Calculated properties

Crystal	Space group	Case	Functional	VBM depth below vacuum [eV]
KNO3	R3m	(11-20) surface, 11.0 Å film	revTPSS	6.08